First-principles data

formula  symmetry  system  method  remark  result
Cu₂AlGaO₄  #166  -  HSE  -  C33 541.9 GPa; C44 32.01 GPa; Poisson's ratio (Voigt–Reuss–Hill average) 0.321; longitudinal wave velocity of the polycrystalline aggregate 6.903 km s⁻¹; transverse acoustic velocity vT in polycrystalline form 3.544 km s⁻¹; elastic-constant Debye temperature TD 540.2 K
CoCN2  P63/mmc  -  DFT-LDA  -  C33 636.2 GPa; C44 63.36 GPa; Poisson's ratio (Voigt–Reuss–Hill average) 0.335; longitudinal wave velocity of the polycrystalline aggregate 7.935 km s⁻¹; transverse acoustic velocity vT in polycrystalline form 3.954 km s⁻¹; elastic-constant Debye temperature TD 652.1 K
RbCdInCl₆  #149  -  GGA-PBEsol  -  C33 15.76 GPa; C44 6.84 GPa; Poisson's ratio (Voigt–Reuss–Hill average) 0.329; longitudinal wave velocity of the polycrystalline aggregate 2.857 km s⁻¹; transverse acoustic velocity vT in polycrystalline form 1.444 km s⁻¹; elastic-constant Debye temperature TD 153.4 K
MgLaAu₂Zn₂  #12  -  GGA-PBEsol  doubtful: it relaxed to a cell whose proportions differ from the given one's by over 8%  C33 101.6 GPa; C44 6.19 GPa; Poisson's ratio (Voigt–Reuss–Hill average) 0.406
BeMgO₂  #122  -  GGA-PBEsol  -  C33 157.3 GPa; C44 126.8 GPa; Poisson's ratio (Voigt–Reuss–Hill average) 0.310; longitudinal wave velocity of the polycrystalline aggregate 9.144 km s⁻¹; transverse acoustic velocity vT in polycrystalline form 4.795 km s⁻¹; elastic-constant Debye temperature TD 765.7 K
YAgSi  #194  -  r²SCAN  -  C33 111.9 GPa; C44 51.22 GPa; Poisson's ratio (Voigt–Reuss–Hill average) 0.262; longitudinal wave velocity of the polycrystalline aggregate 5.192 km s⁻¹; transverse acoustic velocity vT in polycrystalline form 2.950 km s⁻¹; elastic-constant Debye temperature TD 355.5 K
TaW6Mo  P4/mmm  -  GGA-PBEsol  -  C33 523.5 GPa; C44 136.6 GPa; Poisson's ratio (Voigt–Reuss–Hill average) 0.295; longitudinal wave velocity of the polycrystalline aggregate 5.252 km s⁻¹; transverse acoustic velocity vT in polycrystalline form 2.832 km s⁻¹; elastic-constant Debye temperature TD 374.7 K
CaPbTeO₆  #149  at the lattice parameters of SrPbTeO₆  GGA-PBEsol  -  C33 67.84 GPa; C44 21.31 GPa; Poisson's ratio (Voigt–Reuss–Hill average) 0.282; longitudinal wave velocity of the polycrystalline aggregate 4.290 km s⁻¹; transverse acoustic velocity vT in polycrystalline form 2.363 km s⁻¹; elastic-constant Debye temperature TD 316.2 K